Simulation summary

When the band of the rock of CH2 bonded to C and Si (mixed with the rock of CH2 bonded to two C; one mode per cell) at the reacting site after the step O-H* + O-Si(nPr)Cl2* → (O)2Si(nPr)Cl* + HCl (earlier: Si(nPr)Cl3 binds at O-H and loses Cl as HCl) on a-SiO2 (4.1 OH/nm²) (simulation cell of 1.5 nm²) is calculated with DFT-PBEsol (remark: not checked against measurements; one small patch, and a learned potential made the glass; the product may have lower forms; less sure, as it couples to atoms that were held), the out-of-plane IR intensity per cell is 0.3 km/mol.